{"formula": "pristine iridium (111) substrate", "case": "Cl atom (bonded to Ta) of intact adsorbed TaCl5, θ = 0.98 nm⁻²", "xc": "r2SCAN+rVV10", "interatomic distance between bonded Cl and Ta atoms [Å]": 2.33, "perpendicular height above the outermost heavy atom of the adsorbate-free substrate [Å]": 4.5}